DFT results

crystal & symmetry & system & functional & remark & largest local magnetic moment on any atom [Bohr magnetons] & minimum atomic magnetic moment m$_{min}$ (negative when opposite to the largest moment) [Bohr magnetons] & summed site magnetic moments Σm_i per 30-atom cell [Bohr magnetons] \\
\hline
Co & P63/mmc & free-standing 1.84 nm thick (11-20) film, 15 atomic layers & RPBE on rescaled PBEsol geometries & a lower magnetic state may have been missed & 1.91 & 1.64 & 50.78 \\